C15H18INO [P-1] by r2SCAN+rVV10 shifted to the HSE06 gap -> refractive index at 589 nm (at 45° from c) 1.66, refractive index at 589 nm (at 15° from a) 1.86, refractive index at 589 nm (at 30° from b) 1.93
C3H10NO5P [P21/c] by r2SCAN+rVV10 shifted to the HSE06 gap -> refractive index at 589 nm (along b) 1.53, refractive index at 589 nm (nearly perpendicular to the bc plane) 1.55, refractive index at 589 nm (at 6° from c) 1.59
CsLi2SbI6 [R-3] by r2SCAN+rVV10 shifted to the HSE06 gap -> refractive index at 589 nm (across c) 2.33, refractive index at 589 nm (along c) 2.24
BaCd2Rb2Se4 [C2/m] by r2SCAN+rVV10 shifted to the HSE06 gap -> refractive index at 589 nm (at 16° from a) 2.35, refractive index at 589 nm (along b) 2.37, refractive index at 589 nm (at 37° from c) 2.38
C13H17N3OS [P-1] by r2SCAN+rVV10 shifted to the HSE06 gap -> refractive index at 589 nm (at 21° from c) 1.59, refractive index at 589 nm (at 27° from a) 1.84, refractive index at 589 nm (nearly perpendicular to the ac plane) 1.99
BrN3Pb [Pnma] by r2SCAN shifted to the HSE06 gap + spin-orbit coupling -> refractive index at 589 nm (along a) 2.35, refractive index at 589 nm (along b) 2.28, refractive index at 589 nm (along c) 2.87
CoKO3Rb [P21/m] by r2SCAN+U shifted to the HSE06 gap -> refractive index at 589 nm (at 17° from a) 2.07, refractive index at 589 nm (at 36° from c) 2.10, refractive index at 589 nm (along b) 2.49
Be2K2O3 [P21/c] by r2SCAN shifted to the HSE06 gap -> refractive index at 589 nm (perpendicular to the ab plane) 1.62, refractive index at 589 nm (along b) 1.63, refractive index at 589 nm (along a) 1.64
Cl6ILi [C2/m] by r2SCAN shifted to the HSE06 gap + spin-orbit coupling -> refractive index at 589 nm (along b) 2.57, refractive index at 589 nm (nearly perpendicular to the bc plane) 2.60, refractive index at 589 nm (at 3° from c) 2.65
Tl2Cu2ThTe4 [C2/m] by r2SCAN+rVV10 shifted to the HSE06 gap -> refractive index at 589 nm (at 12° from c) 4.02, refractive index at 589 nm (along b) 4.19, refractive index at 589 nm (at 32° from a) 4.27
F6NaPuV [P-31c] by r2SCAN+U shifted to the HSE06 gap -> refractive index at 589 nm (across c) 1.63, refractive index at 589 nm (along c) 1.66
AlBF2O3Ra [P63/m] by r2SCAN shifted to the HSE06 gap -> refractive index at 589 nm (across c) 1.65, refractive index at 589 nm (along c) 1.61